- MnFe3SiTe2Cl2 (space group P3m1), double counting: fixed, kelvin: 600: r²SCAN+DMFT at 600 K with a fixed double counting magnetic-ion PDOS normalized to the total DOS at the poorer DMFT gap edge (0 when the gap is absent or determined by a wide band) 0.00 %
- Rb2RuBr6 (rubidium ruthenium bromide) (space group Fm-3m): r²SCAN+rVV10 theoretical density 4.52 g/cm3, energy above the convex hull of competing phases -56 meV/atom, cohesive energy 3.08 eV atom⁻¹
- CsY4SnSe4 (space group R-3m): r2SCAN meta-GGA bulk modulus B 51 GPa
- Sr8Ca8Y7Ru8O45(BO3) (space group P1): r2SCAN meta-GGA energy above the convex hull of competing phases 38 meV/atom
- scheelite-type zirconium silicate: r2SCAN meta-GGA theoretical density 5.15 g/cm3, energy above the convex hull of competing phases 69 meV/atom, cohesive energy 6.97 eV atom⁻¹; vs experiment: density 5.19 g/cm³ (scheelite type)
- Cs3Ge8Si15 (space group Pm-3n): r2SCAN meta-GGA bulk modulus B 66 GPa
- Y8CuSc7O16(O2)8 (space group Cm): HSE06 hybrid DFT computed Eg^SOC 1.73 eV
- BeGaPSe (space group Pmn2_1): HSE06 hybrid DFT average volume per atom 18.8 Å³/atom